DFT results

Mg3Ag2Ga4Al2 (P-3m1) by r²SCAN → mean Bader atomic volume of magnesium 6.6 Å^3, mean Bader atomic volume of silver 24.9 Å^3, mean Bader atomic volume of gallium 26.8 Å^3, mean Bader atomic volume of aluminum 14.7 Å^3
tetragonal intermetallic Mg$_3$RhPd$_2$ (P4/mmm, no. 123) by r²SCAN → mean Bader atomic volume of magnesium 5.4 Å^3, mean Bader atomic volume of rhodium 25.4 Å^3, mean Bader atomic volume of palladium 25.2 Å^3